crystal  symmetry  case  functional  result
Ca4Rh4In15Sn  Amm2  -  r2SCAN meta-GGA  a 8.666 Å; lattice constant b 8.599 Å; c 14.86 Å
wurtzite-stannite Ag2ZnSiS4  -  -  r2SCAN meta-GGA  a 7.321 Å; lattice constant b 7.046 Å; c 6.444 Å
Sc2In3AlN6  P2/m  -  r2SCAN meta-GGA  a 5.546 Å; lattice constant b 3.199 Å; c 7.830 Å
Li2O  Fm-3m  Zr substituting for Li, 1 in 32  DFT (PBEsol)  a 4.710 Å; ⟨dNN⟩ (dopant site, 4-fold coordination) 2.087 Å; ΔV/V (per-atom volumes) 8.661 %
YInSe2  R-3m  barium-on-yttrium substitution (Ba_Y), 1 of 7 replaced  r2SCAN meta-GGA  a 4.231 Å; c 22.61 Å; ⟨dNN⟩ (dopant site, 6-fold coordination) 3.189 Å; ΔV/V (per-atom volumes) 2.097 %
In2Al3PAs4  R3m  gallium-on-indium substitution (Ga_In) (site 2 of 2), 1 of 8 replaced  r2SCAN meta-GGA  a 4.089 Å; c 50.21 Å; ⟨dNN⟩ (dopant site, 4-fold coordination) 2.443 Å; ΔV/V (per-atom volumes) -1.171 %
orthorhombic CaCl2  Pnnm  sodium-on-calcium substitution (Na_Ca), 1 of 8 replaced  DFT (PBEsol)  a 6.345 Å; lattice constant b 6.346 Å; c 4.127 Å; ⟨dNN⟩ (dopant site, 6-fold coordination) 2.763 Å; ΔV/V (per-atom volumes) 0.302 %
SbSeO  -  sheet  DFT (PBEsol)  a 3.675 Å; lattice constant b 14.60 Å; thickness t measured between outermost atomic centres 1.909 Å
Mg3SSe2  Cc  -  r2SCAN meta-GGA  a 7.154 Å; lattice constant b 12.40 Å; c 7.148 Å
Ni3Au2CuSn2  Pm  -  DFT (PBEsol)  a 5.401 Å; lattice constant b 4.408 Å; c 5.576 Å
KH3Cu2Se2O10  C2/m  -  r2SCAN meta-GGA  a 9.128 Å; lattice constant b 6.422 Å; c 7.898 Å
Mg2Sc3MnS8  R-3m  -  r2SCAN meta-GGA  a 7.494 Å; c 18.23 Å
Pt2Cu  P3m1  -  r2SCAN meta-GGA  a 5.446 Å; c 6.645 Å
cubic Laves phase NbCr2  -  vanadium-on-niobium substitution, 1 of 8 replaced  r2SCAN meta-GGA  a 6.884 Å; ⟨dNN⟩ (dopant site, 16-fold coordination) 2.863 Å; ΔV/V (per-atom volumes) -1.254 %
Fr2AgF6  Fm-3m  copper-on-silver substitution (Cu_Ag), 1 of 4 replaced  r2SCAN meta-GGA  a 9.235 Å; ⟨dNN⟩ (dopant site, 6-fold coordination) 1.864 Å; ΔV/V (per-atom volumes) -0.098 %
AcHO2  P2_1  -  HSE06 hybrid DFT  a 4.483 Å; lattice constant b 4.088 Å; c 6.647 Å